Simulation summary

[r2SCAN meta-GGA] ScVRu2 in P4/mmm, (100) face: specific surface energy = 2.4 J/m²
[r2SCAN meta-GGA] Tl4RhRu3O14 in Pmna: E_form = -1.0 eV atom⁻¹